trigonal ordered Ta<sub>0.5</sub>Nb<sub>0.5</sub>P (P3m1)
functional: DFT-PBEsol
formation energy: -0.15 eV per atom

rhombohedral CH<sub>6</sub>F<sub>6</sub>N<sub>3</sub>Bi (R-3m)
functional: r²SCAN+D4
formation energy: -1.17 eV per atom

rhombohedral Cd<sub>3</sub>Hg<sub>2</sub>STe<sub>4</sub> (R3m)
functional: DFT-PBEsol
formation energy: -0.30 eV per atom

triclinic Ga<sub>2</sub>AlB<sub>2</sub>As<sub>5</sub> (P1)
functional: MS1
remark: doubtful: it includes the strain energy of another functional's geometry
formation energy: -0.17 eV per atom